Calculated properties

At the DFT (PBEsol) level, ordered LaGa0.5Al0.5O3 in I4/m, #87 shows an E_f of -3.1 eV/atom.
At the PBE0 level, ordered Ba0.5Sr0.5TiO3 in Fm-3m, #225 shows a calculated energy band gap of 4.0 eV. Experimentally, Ba0.5Sr0.5TiO3 (alloy, Pm-3m) has an optical gap of 3.05 eV (film, spin-coated at 5500 rpm on Si, annealed at 850 C, Tauc plot from reflectance).
At the WC level, the (100) surface of GeSiO4 in Cmmm (9.2 Å film) (remark: doubtful: it includes the strain energy of another functional's geometry) shows a surface formation energy of 1.6 J m⁻².
At the SCAN level, a (11-20) slab of SnGeSi4 in P3m1, #156 (H-passivated thin film, t = 4.0 Å) shows an electron affinity of 3.0 eV.
At the DFT (PBEsol) level, the point defect N_{O} (6-fold site) in double perovskite Sr2NiWO6 in I4/m, #87 (1/18 substitution) shows an a of 5.521 Å, a lattice constant c of 7.818 Å, a mean dopant–neighbour distance over the 2 closest atoms of 1.869 Å and a ΔV/V (per-atom volumes) of -1.040 %.
According to DFT (r2SCAN), In3NPAs in P3m1, #156 has a near-Fermi-level density of states (DOS, window half-width ≈ 0.4 eV) of 0.085 states/eV per atom.
At the revPBE level, the (001) surface of WGe2 in I4/mmm (4.1 Å film) shows a near-Fermi-level density of states (DOS, window half-width ≈ 0.2 eV) of 1.218 states/eV per atom.
According to MACE-MPA-0 (machine-learned potential), a neutral Re vacancy in Re2C in P63/mmc (24-atom cell, C-rich) has a formation energy of 3.3 eV.